First-principles data

Within DFT-r2SCAN, Ca4Ni4Si3 in Cmcm is found to have an average volume of calcium atoms by Bader partitioning of 14.3 Å³, an average volume of nickel atoms by Bader partitioning of 18.4 Å³ and an average volume of silicon atoms by Bader partitioning of 24.5 Å³.